We ran r2SCAN on the (001) surface of ScPdSi (space group Pnma) (3.7 Å film) and found that its work function φ is 3.29 eV.

When the Hf-Pt-Sn compound HfPt<sub>9</sub>Sn<sub>2</sub> (space group #123) is calculated with PBEsol, the average DOS within approximately ±0.4 eV of the Fermi level is 0.309 states/eV per atom.

We ran optB86b-vdW on a (110)-oriented surface of Ag-Al compound AgAl<sub>3</sub> (space group #129) (4.1 Å thick layer) and found that its average DOS within approximately ±0.2 eV of the Fermi level is 0.486 states/eV per atom.

When the Sr-Ca-Zn compound SrCa<sub>5</sub>Zn<sub>6</sub> (space group #12) is calculated with r2SCAN, the average DOS within approximately ±0.4 eV of the Fermi level is 0.619 states/eV per atom.

We ran r2SCAN-L on the tantalum selenide Ta<sub>3</sub>Se<sub>4</sub> (space group #176) (remark: doubtful: it includes the strain energy of another functional's geometry) and found that its formation enthalpy is -0.76 eV atom⁻¹.

We ran SevenNet-0 (machine-learned potential) on AlGa<sub>3</sub>Ge<sub>2</sub>La<sub>2</sub>Pd<sub>2</sub> (space group #5) and found that its formation enthalpy is -0.73 eV atom⁻¹.

When a neutral V vacancy (next to 1 S and 5 Se) in WVS2Se2 (space group P1) (24-atom cell) is calculated with HSE06+D3(BJ), the average DOS within approximately ±0.4 eV of the Fermi level is 0.253 states/eV per atom.

When a (010)-cut slab of Pd-Zn compound PdZn<sub>5</sub> (approximately 12 Å thick) is calculated with PBEsol, the cell parameter a is 3.731 Å, the cell length b is 3.813 Å, the average nearest-neighbor distance is 2.663 Å and the z<sub>max</sub> − z<sub>min</sub> of the atomic positions is 9.632 Å.

We ran r2SCAN on the (100) surface of LaRuAsO (space group P4/nmm) (4.1 Å film) and found that its ionization potential (IP) is 4.15 eV.

When a (110)-oriented surface of rhodium zinc silicide Rh<sub>5</sub>Zn<sub>4</sub>Si (space group #123) (4.2 Å thick layer) is calculated with PBEsol, the work function φ is 4.88 eV.

We ran PBEsol on a neutral sulfur antisite on the carbon site (SC) in C<sub>2</sub>MgSSc<sub>4</sub> (space group #187) (cell size N<sub>atoms</sub> = 32) and found that its average DOS within approximately ±0.4 eV of the Fermi level is 0.534 states/eV per atom.

We ran r2SCAN on zircon-type HfO<sub>4</sub>Si (remark: doubtful) and found that its electron effective mass is 4.68 m_0.

When a neutral Ag vacancy (site 2 of 2) in Ag3Sn (space group I4/mmm) (32-atom cell) is calculated with r2SCAN (remark: doubtful), the average DOS within approximately ±0.4 eV of the Fermi level is 0.262 states/eV per atom.

We ran PBEsol on a (001)-oriented surface of magnesium copper phosphide MgCu<sub>4</sub>P<sub>2</sub> (space group #136) (9.3 Å thick layer) and found that its average DOS within approximately ±0.2 eV of the Fermi level is 0.169 states/eV per atom.

When the Hf-Zr-Al compound Hf<sub>2</sub>Zr<sub>3</sub>Al (space group #38) is calculated with PET-OMAD-S (machine-learned potential), the v<sub>t</sub> (polycrystal) is 2.385 km s⁻¹ and the elastic Debye temperature θ<sub>D</sub> is 286.9 K.

We ran LDA on palladium at the silver position (PdAg) in Ti-Ag compound Ti<sub>2</sub>Ag (space group #139) (site fraction 1/9) (remark: doubtful: it includes the strain energy of another functional's geometry) and found that its substitution energy is -1.03 eV.

We ran vdW-DF2 on a (100)-oriented surface of gold tin antimonide Au<sub>3</sub>SnSb<sub>2</sub> (space group #139) (6.0 Å thick layer) (remark: doubtful: it includes the strain energy of another functional's geometry) and found that its surface energy is 0.36 J m⁻².

We ran PBEsol+DMFT on the Ti-Mo-Mn compound Ti<sub>2</sub>MoMn<sub>3</sub> (space group #123) and found that its largest long-lived d-shell local moment in the paramagnetic state is 0.357 μB, its maximum short-time (τ = 0) d-shell moment is 1.896 μB and its quasiparticle mass enhancement is 1.358.

We ran r2SCAN on indium at the zinc position (InZn) (site 2 of 2) in magnesium cadmium zinc selenide MgCdZnSe<sub>3</sub> (space group #156) (site fraction 1/6) and found that its cell parameter a is 4.222 Å, its cell length c is 20.58 Å, its doped-site bond distance d<sub>avg</sub>, averaged over the 4 nearest neighbours is 2.771 Å and its relative change in mean atomic volume is 2.237 %.

We ran HSEsol on a (110)-oriented surface of Ca-Mg-In compound Ca<sub>3</sub>MgIn<sub>4</sub> (space group #123) (5.3 Å thick layer) (remark: doubtful: the cells may differ in a second way, such as a distortion that only some of them made, so their differences needn't come from the stated change) and found that its average DOS within approximately ±0.2 eV of the Fermi level is 0.403 states/eV per atom.

We ran LDA on the (100) surface of Mg2C3 (space group Pnnm) (10.5 Å film) (remark: doubtful: it includes the strain energy of another functional's geometry) and found that its surface energy is 1.57 J m⁻².

We ran r2SCAN on tin at the antimony position (SnSb) in C<sub>2</sub>CuSbSc<sub>4</sub> (space group #187) (site fraction 1/4) (remark: doubtful: the cells may differ in a second way, such as a distortion that only some of them made, so their differences needn't come from the stated change) and found that its average DOS within approximately ±0.4 eV of the Fermi level is 0.472 states/eV per atom.

We ran r2SCAN on a (11-20)-oriented surface of Co-Pt-Ni compound CoPt<sub>2</sub>Ni (space group #166) (5.3 Å thick layer) and found that its surface energy is 2.10 J m⁻².

When a (100)-oriented surface of lead tin selenide Pb<sub>3</sub>SnSe<sub>4</sub> (space group #139) (9.1 Å thick layer) is calculated with BEEF-vdW, the electron affinity is 3.90 eV.